Computed values

Within HSEsol, L12 TiPd3 (biaxially strained by +2% in the (001) plane) is found to have a computed E_gap of 0.0 eV.
orthorhombic SiS2 (Ibam) was studied in optB88-vdW, where its computed minimum vertical band gap equals 2.727 eV.
trigonal Al6P5As (P3m1, trigonal) (1 GPa) was studied in r²SCAN, where its (V − V0)/V0 equals -1.099 %.
Within r²SCAN, β-Al2TiO5 (-2% [001] uniaxial strain) is found to have an energy difference ΔE with respect to the unstrained lattice of 3.263 meV per atom and a uniaxial stress (+ tensile, − compressive) of -5.300 GPa.
cubic Ra2YAsO6 (Fm-3m, cubic) was studied in LDA (remark: doubtful), where its conduction-band effective mass equals 0.41 m₀.
NiNb2O6 (C2/m) was studied in MVS, where its computed E_gap equals 1.9 eV. Experimentally, NiNb2O6 (columbite-type orthorhombic, Pbcn) has a band gap of 2.2 eV.
Within GGA-PBEsol, cubic ZrVCr4 (F-43m, cubic) is found to have an enthalpy of formation of 0.0 eV per atom.
CaC2N2Se2 (C2/c) was studied in evGW0@r2SCAN, where its computed E_gap equals 5.6 eV.
hexagonal KAgSe (P63/mmc, hexagonal) was studied in GGA-PBEsol, where its enthalpy of formation equals -0.7 eV per atom.
Within HSE12, monoclinic RbPCl6 (C2/m, monoclinic) is found to have a conduction-band effective mass of 0.94 m₀.
trigonal Pd2CuAl3 (P-3m1, trigonal) was studied in r2SCAN-L, where its density of states N(E) averaged over approximately EF ± 0.2 eV equals 0.218 states/eV per atom.
Within GGA-PBEsol, orthorhombic Al6PAs4Sb (Pmm2, orthorhombic) is found to have a transverse elastic wave velocity in the polycrystal of 3.231 km s⁻¹ and an elastic Debye temperature θD of 374.0 K.
Within rMS-RPBEl, monoclinic Sr2SbSnAs (P21/m, monoclinic) (remark: doubtful: it includes the strain energy of another functional's geometry) is found to have an enthalpy of formation of -0.8 eV per atom.
SnGe2SiTe8 (P-4) was studied in r²SCAN, where its theoretical density equals 4.921 g/cc, its mean nearest-neighbor separation equals 2.577 Å, its a-axis length equals 6.490 Å, its length of lattice vector c equals 10.52 Å and its Te-site bond length averaged over the 2 nearest neighbours equals 2.625 Å.
tetragonal CsRb2KH4 (P4/mmm, tetragonal) (-4.5% biaxial (001) strain at constant perpendicular cell length) was studied in revTPSS, where its energy difference ΔE with respect to the unstrained lattice equals 13.23 meV per atom and its direction-averaged in-plane stress σip (positive for tension) equals -1.806 GPa.
hexagonal Cu3Ag3Al2 (P-62m, hexagonal) (in the Au3Ag3Al2 lattice) was studied in optB88-vdW, where its density of states N(E) averaged over approximately EF ± 0.2 eV equals 0.262 states/eV per atom.